Relaxed structures from a DFT study of these cases, among others:
- a parallel bilayer of GaSe-type AlS on HfS2 in AbC AbbA stacking; sites lettered from the bottom, anions in capitals, strained to a common lattice
- a parallel bilayer of GaSe-type AlS on HfS2 in AbC BccB stacking; sites lettered from the bottom, anions in capitals, strained to a common lattice
- a parallel bilayer of GaSe-type AlS on HfS2 midway between AbC AbbA and AbC BccB stacking; sites lettered from the bottom, anions in capitals, strained to a common lattice
- a parallel bilayer of GaSe-type AlS on HfS2 in AbC CaaC stacking; sites lettered from the bottom, anions in capitals, strained to a common lattice
- a parallel bilayer of GaSe-type AlS on HfS2 sliding from AbC AbbA to AbC BccB stacking; sites lettered from the bottom, anions in capitals, strained to a common lattice
- a parallel bilayer of GaSe-type AlS on HfS2 with its upper layer shifted 1/6 of the cell's long diagonal from AbC CaaC stacking; sites lettered from the bottom, anions in capitals, strained to a common lattice
- a parallel bilayer of GaSe-type AlS on HfS2 with its upper layer shifted 5/12 of the cell's long diagonal from AbC CaaC stacking; sites lettered from the bottom, anions in capitals, strained to a common lattice
- a parallel bilayer of GaSe-type AlS on HfS2 with its upper layer shifted 7/12 of the cell's long diagonal from AbC CaaC stacking; sites lettered from the bottom, anions in capitals, strained to a common lattice

They can include metastable forms, forms that only their symmetry keeps from distorting, and reference structures, such as a clean host or a free molecule. Many lattices were held, and may come from another functional.

A free-standing sheet (1 Hf and 2 S atoms), relaxed in r2SCAN+rVV10:
3
Lattice="3.1092 -1.7951 0 3.1092 1.7951 0 0 0 17" pbc="T T F"
S 0 0 7.045
Hf 2.073 0 8.5
S 4.146 0 9.955

A free-standing sheet (2 Al and 2 S atoms), relaxed in r2SCAN+rVV10:
4
Lattice="3.1092 -1.7951 0 3.1092 1.7951 0 0 0 19" pbc="T T F"
S 0 0 7.173
Al 2.073 0 8.206
Al 2.073 0 10.794
S 0 0 11.827

A free-standing sheet (2 Al, 1 Hf and 4 S atoms), relaxed in r2SCAN+rVV10:
7
Lattice="3.1092 -1.7951 0 3.1092 1.7951 0 0 0 25" pbc="T T F"
S 0 0 6.863
Hf 2.073 0 8.318
S 4.146 0 9.772
S 4.146 0 13.465
Al 0 0 14.497
Al 0 0 17.084
S 4.146 0 18.118

A free-standing sheet (2 Al, 1 Hf and 4 S atoms), relaxed in r2SCAN+rVV10 with the layers' lateral shift held:
7
Lattice="3.1092 -1.7951 0 3.1092 1.7951 0 0 0 25" pbc="T T F"
S 0.001 0 6.98
Hf 2.075 0 8.435
S 4.143 0 9.89
S 5.196 0 13.357
Al 1.046 0 14.39
Al 1.025 0 16.978
S 5.17 0 18.011

A free-standing sheet (2 Al, 1 Hf and 4 S atoms), relaxed in r2SCAN+rVV10:
7
Lattice="3.1092 -1.7951 0 3.1092 1.7951 0 0 0 25" pbc="T T F"
S 0 0 7.15
Hf 2.073 0 8.605
S 4.146 0 10.06
S 0 0 13.167
Al 2.073 0 14.199
Al 2.073 0 16.786
S 0 0 17.819

A free-standing sheet (2 Al, 1 Hf and 4 S atoms), relaxed in r2SCAN+rVV10 with the layers' lateral shift held:
7
Lattice="3.1092 -1.7951 0 3.1092 1.7951 0 0 0 25" pbc="T T F"
S 6.217 0 7.111
Hf 2.072 0 8.566
S 4.147 0 10.021
S 0.512 0 13.212
Al 2.587 0 14.245
Al 2.596 0 16.832
S 0.524 0 17.865

A free-standing sheet (2 Al, 1 Hf and 4 S atoms), relaxed in r2SCAN+rVV10 with the layers' lateral shift held:
7
Lattice="3.1092 -1.7951 0 3.1092 1.7951 0 0 0 25" pbc="T T F"
S -0.001 0 7.086
Hf 2.073 0 8.541
S 4.146 0 9.995
S 1.035 0 13.238
Al 3.109 0 14.269
Al 3.11 0 16.856
S 1.037 0 17.89

A free-standing sheet (2 Al, 1 Hf and 4 S atoms), relaxed in r2SCAN+rVV10 with the layers' lateral shift held:
7
Lattice="3.1092 -1.7951 0 3.1092 1.7951 0 0 0 25" pbc="T T F"
S 0 0 7.087
Hf 2.074 0 8.541
S 4.145 0 9.996
S 1.559 0 13.232
Al 3.631 0 14.263
Al 3.623 0 16.85
S 1.551 0 17.884

A free-standing sheet (2 Al, 1 Hf and 4 S atoms), relaxed in r2SCAN+rVV10:
7
Lattice="3.1092 -1.7951 0 3.1092 1.7951 0 0 0 25" pbc="T T F"
S 0 0 7.088
Hf 2.073 0 8.543
S 4.146 0 9.998
S 2.073 0 13.213
Al 4.146 0 14.245
Al 4.146 0 16.832
S 2.073 0 17.866

A free-standing sheet (2 Al, 1 Hf and 4 S atoms), relaxed in r2SCAN+rVV10 with the layers' lateral shift held:
7
Lattice="3.1092 -1.7951 0 3.1092 1.7951 0 0 0 25" pbc="T T F"
S -0.001 0 6.972
Hf 2.071 0 8.427
S 4.148 0 9.882
S 3.096 0 13.364
Al 5.172 0 14.396
Al 5.193 0 16.984
S 3.121 0 18.017

A free-standing sheet (1 Hf and 2 S atoms), relaxed in rev-vdW-DF2:
3
Lattice="3.1094 -1.7952 0 3.1094 1.7952 0 0 0 17" pbc="T T F"
S 0 0 7.034
Hf 2.073 0 8.5
S 4.146 0 9.966

A free-standing sheet (2 Al and 2 S atoms), relaxed in rev-vdW-DF2:
4
Lattice="3.1094 -1.7952 0 3.1094 1.7952 0 0 0 19" pbc="T T F"
S 0 0 7.148
Al 2.073 0 8.205
Al 2.073 0 10.795
S 0 0 11.852

A free-standing sheet (2 Al, 1 Hf and 4 S atoms), relaxed in rev-vdW-DF2:
7
Lattice="3.1094 -1.7952 0 3.1094 1.7952 0 0 0 25" pbc="T T F"
S 0 0 6.882
Hf 2.073 0 8.348
S 4.146 0 9.815
S 4.146 0 13.409
Al 0 0 14.467
Al 0 0 17.055
S 4.146 0 18.113

A free-standing sheet (2 Al, 1 Hf and 4 S atoms), relaxed in rev-vdW-DF2 with the layers' lateral shift held:
7
Lattice="3.1094 -1.7952 0 3.1094 1.7952 0 0 0 25" pbc="T T F"
S 0.001 0 7.003
Hf 2.075 0 8.469
S 4.143 0 9.936
S 5.198 0 13.299
Al 1.048 0 14.356
Al 1.023 0 16.945
S 5.169 0 18.003

A free-standing sheet (2 Al, 1 Hf and 4 S atoms), relaxed in rev-vdW-DF2:
7
Lattice="3.1094 -1.7952 0 3.1094 1.7952 0 0 0 25" pbc="T T F"
S 0 0 7.158
Hf 2.073 0 8.624
S 4.146 0 10.092
S 0 0 13.119
Al 2.073 0 14.176
Al 2.073 0 16.765
S 0 0 17.822

A free-standing sheet (2 Al, 1 Hf and 4 S atoms), relaxed in rev-vdW-DF2 with the layers' lateral shift held:
7
Lattice="3.1094 -1.7952 0 3.1094 1.7952 0 0 0 25" pbc="T T F"
S 6.218 0 7.128
Hf 2.073 0 8.594
S 4.147 0 10.062
S 0.509 0 13.158
Al 2.585 0 14.215
Al 2.599 0 16.805
S 0.526 0 17.862

A free-standing sheet (2 Al, 1 Hf and 4 S atoms), relaxed in rev-vdW-DF2 with the layers' lateral shift held:
7
Lattice="3.1094 -1.7952 0 3.1094 1.7952 0 0 0 25" pbc="T T F"
S 6.218 0 7.087
Hf 2.074 0 8.553
S 4.146 0 10.021
S 1.034 0 13.194
Al 3.109 0 14.252
Al 3.111 0 16.841
S 1.038 0 17.898

A free-standing sheet (2 Al, 1 Hf and 4 S atoms), relaxed in rev-vdW-DF2 with the layers' lateral shift held:
7
Lattice="3.1094 -1.7952 0 3.1094 1.7952 0 0 0 25" pbc="T T F"
S 0 0 7.088
Hf 2.074 0 8.554
S 4.145 0 10.022
S 1.559 0 13.188
Al 3.631 0 14.245
Al 3.624 0 16.834
S 1.551 0 17.892

A free-standing sheet (2 Al, 1 Hf and 4 S atoms), relaxed in rev-vdW-DF2:
7
Lattice="3.1094 -1.7952 0 3.1094 1.7952 0 0 0 25" pbc="T T F"
S 0 0 7.096
Hf 2.073 0 8.562
S 4.146 0 10.03
S 2.073 0 13.165
Al 4.146 0 14.222
Al 4.146 0 16.812
S 2.073 0 17.869

A free-standing sheet (2 Al, 1 Hf and 4 S atoms), relaxed in rev-vdW-DF2 with the layers' lateral shift held:
7
Lattice="3.1094 -1.7952 0 3.1094 1.7952 0 0 0 25" pbc="T T F"
S 0 0 6.992
Hf 2.07 0 8.458
S 4.149 0 9.925
S 3.095 0 13.308
Al 5.172 0 14.365
Al 5.195 0 16.954
S 3.122 0 18.011

A free-standing sheet (1 Hf and 2 S atoms), relaxed in optB86b-vdW:
3
Lattice="3.1054 -1.7929 0 3.1054 1.7929 0 0 0 17" pbc="T T F"
S 0 0 7.032
Hf 2.07 0 8.5
S 4.14 0 9.968

A free-standing sheet (2 Al and 2 S atoms), relaxed in optB86b-vdW:
4
Lattice="3.1054 -1.7929 0 3.1054 1.7929 0 0 0 19" pbc="T T F"
S 0 0 7.145
Al 2.07 0 8.206
Al 2.07 0 10.794
S 0 0 11.855

A free-standing sheet (2 Al, 1 Hf and 4 S atoms), relaxed in optB86b-vdW:
7
Lattice="3.1054 -1.7929 0 3.1054 1.7929 0 0 0 25" pbc="T T F"
S 0 0 6.876
Hf 2.07 0 8.345
S 4.14 0 9.813
S 4.14 0 13.408
Al 0 0 14.469
Al 0 0 17.058
S 4.14 0 18.118

A free-standing sheet (2 Al, 1 Hf and 4 S atoms), relaxed in optB86b-vdW with the layers' lateral shift held:
7
Lattice="3.1054 -1.7929 0 3.1054 1.7929 0 0 0 25" pbc="T T F"
S 0.001 0 6.995
Hf 2.073 0 8.464
S 4.138 0 9.933
S 5.192 0 13.3
Al 1.047 0 14.36
Al 1.021 0 16.949
S 5.161 0 18.01

A free-standing sheet (2 Al, 1 Hf and 4 S atoms), relaxed in optB86b-vdW:
7
Lattice="3.1054 -1.7929 0 3.1054 1.7929 0 0 0 25" pbc="T T F"
S 0 0 7.147
Hf 2.07 0 8.615
S 4.14 0 10.085
S 0 0 13.122
Al 2.07 0 14.182
Al 2.07 0 16.771
S 0 0 17.832

A free-standing sheet (2 Al, 1 Hf and 4 S atoms), relaxed in optB86b-vdW with the layers' lateral shift held:
7
Lattice="3.1054 -1.7929 0 3.1054 1.7929 0 0 0 25" pbc="T T F"
S 6.21 0 7.117
Hf 2.07 0 8.586
S 4.142 0 10.056
S 0.508 0 13.161
Al 2.581 0 14.222
Al 2.595 0 16.811
S 0.526 0 17.871

A free-standing sheet (2 Al, 1 Hf and 4 S atoms), relaxed in optB86b-vdW with the layers' lateral shift held:
7
Lattice="3.1054 -1.7929 0 3.1054 1.7929 0 0 0 25" pbc="T T F"
S 6.21 0 7.078
Hf 2.071 0 8.546
S 4.141 0 10.016
S 1.033 0 13.197
Al 3.104 0 14.257
Al 3.107 0 16.846
S 1.037 0 17.906

A free-standing sheet (2 Al, 1 Hf and 4 S atoms), relaxed in optB86b-vdW with the layers' lateral shift held:
7
Lattice="3.1054 -1.7929 0 3.1054 1.7929 0 0 0 25" pbc="T T F"
S 0 0 7.079
Hf 2.072 0 8.548
S 4.139 0 10.017
S 1.557 0 13.19
Al 3.627 0 14.251
Al 3.619 0 16.839
S 1.549 0 17.9

A free-standing sheet (2 Al, 1 Hf and 4 S atoms), relaxed in optB86b-vdW:
7
Lattice="3.1054 -1.7929 0 3.1054 1.7929 0 0 0 25" pbc="T T F"
S 0 0 7.087
Hf 2.07 0 8.555
S 4.14 0 10.024
S 2.07 0 13.167
Al 4.14 0 14.228
Al 4.14 0 16.817
S 2.07 0 17.877

A free-standing sheet (2 Al, 1 Hf and 4 S atoms), relaxed in optB86b-vdW with the layers' lateral shift held:
7
Lattice="3.1054 -1.7929 0 3.1054 1.7929 0 0 0 25" pbc="T T F"
S 0 0 6.985
Hf 2.067 0 8.453
S 4.143 0 9.922
S 3.091 0 13.308
Al 5.164 0 14.368
Al 5.188 0 16.957
S 3.118 0 18.018

A free-standing sheet (1 Hf and 2 S atoms), relaxed in LDA:
3
Lattice="3.0636 -1.7688 0 3.0636 1.7688 0 0 0 17" pbc="T T F"
S 0 0 7.044
Hf 2.042 0 8.5
S 4.085 0 9.956

A free-standing sheet (2 Al and 2 S atoms), relaxed in LDA:
4
Lattice="3.0636 -1.7688 0 3.0636 1.7688 0 0 0 19" pbc="T T F"
S 0 0 7.154
Al 2.042 0 8.214
Al 2.042 0 10.786
S 0 0 11.846

A free-standing sheet (2 Al, 1 Hf and 4 S atoms), relaxed in LDA:
7
Lattice="3.0636 -1.7688 0 3.0636 1.7688 0 0 0 25" pbc="T T F"
S 0 0 6.94
Hf 2.042 0 8.396
S 4.085 0 9.852
S 4.085 0 13.372
Al 0 0 14.433
Al 0 0 17.005
S 4.085 0 18.065

A free-standing sheet (2 Al, 1 Hf and 4 S atoms), relaxed in LDA with the layers' lateral shift held:
7
Lattice="3.0636 -1.7688 0 3.0636 1.7688 0 0 0 25" pbc="T T F"
S 0 0 7.069
Hf 2.044 0 8.525
S 4.083 0 9.982
S 5.118 0 13.257
Al 1.031 0 14.317
Al 1.01 0 16.89
S 5.095 0 17.95

A free-standing sheet (2 Al, 1 Hf and 4 S atoms), relaxed in LDA:
7
Lattice="3.0636 -1.7688 0 3.0636 1.7688 0 0 0 25" pbc="T T F"
S 0 0 7.251
Hf 2.042 0 8.707
S 4.085 0 10.167
S 0 0 13.057
Al 2.042 0 14.118
Al 2.042 0 16.691
S 0 0 17.751

A free-standing sheet (2 Al, 1 Hf and 4 S atoms), relaxed in LDA with the layers' lateral shift held:
7
Lattice="3.0636 -1.7688 0 3.0636 1.7688 0 0 0 25" pbc="T T F"
S 6.126 0 7.215
Hf 2.042 0 8.67
S 4.086 0 10.129
S 0.502 0 13.101
Al 2.546 0 14.162
Al 2.56 0 16.735
S 0.518 0 17.795

A free-standing sheet (2 Al, 1 Hf and 4 S atoms), relaxed in LDA with the layers' lateral shift held:
7
Lattice="3.0636 -1.7688 0 3.0636 1.7688 0 0 0 25" pbc="T T F"
S 6.126 0 7.165
Hf 2.043 0 8.621
S 4.085 0 10.079
S 1.019 0 13.144
Al 3.063 0 14.205
Al 3.065 0 16.777
S 1.023 0 17.837

A free-standing sheet (2 Al, 1 Hf and 4 S atoms), relaxed in LDA with the layers' lateral shift held:
7
Lattice="3.0636 -1.7688 0 3.0636 1.7688 0 0 0 25" pbc="T T F"
S 6.126 0 7.162
Hf 2.044 0 8.617
S 4.084 0 10.076
S 1.536 0 13.142
Al 3.578 0 14.202
Al 3.57 0 16.775
S 1.528 0 17.835

A free-standing sheet (2 Al, 1 Hf and 4 S atoms), relaxed in LDA:
7
Lattice="3.0636 -1.7688 0 3.0636 1.7688 0 0 0 25" pbc="T T F"
S 0 0 7.172
Hf 2.042 0 8.627
S 4.085 0 10.086
S 2.042 0 13.117
Al 4.085 0 14.178
Al 4.085 0 16.751
S 2.042 0 17.81

A free-standing sheet (2 Al, 1 Hf and 4 S atoms), relaxed in LDA with the layers' lateral shift held:
7
Lattice="3.0636 -1.7688 0 3.0636 1.7688 0 0 0 25" pbc="T T F"
S 0.001 0 7.055
Hf 2.04 0 8.511
S 4.087 0 9.968
S 3.053 0 13.267
Al 5.097 0 14.328
Al 5.116 0 16.9
S 3.073 0 17.96

A free-standing sheet (2 Al, 1 Hf and 4 S atoms), relaxed in r2SCAN+rVV10 with the layers' lateral shift held:
7
Lattice="3.1092 -1.7951 0 3.1092 1.7951 0 0 0 25" pbc="T T F"
S 3.109 1.794 7.035
Hf 2.073 -0.002 8.49
S 4.146 0.003 9.944
S 1.036 0.434 13.296
Al 3.109 0.438 14.329
Al 3.109 0.461 16.916
S 1.037 0.462 17.95
